According to anisotropic Eliashberg theory in PBEsol, BiPdTe (P3m1) has a superconducting temperature by anisotropic Eliashberg theory of 2.3 K. When BiPdTe (P213) is measured, the superconducting temperature is 1.2 K.

At the anisotropic Eliashberg theory in PBEsol level, Pt2SrNaH6 (No. 123) shows a superconducting temperature by anisotropic Eliashberg theory of 1.1 K.